DFT results

Formula; Space group; Method; p-type Fermi-level pinning energy above the valence-band maximum [eV]; Upper limit of the Fermi level under n-type doping, measured down from the CBM [eV]; Doping limit (lesser of n-type and p-type) [eV]
Li2Ag2Zn2GeSiO8; P1; the study of doping limits (r²SCAN, against HSE06's band edges); 0.81; 0.98; 0.81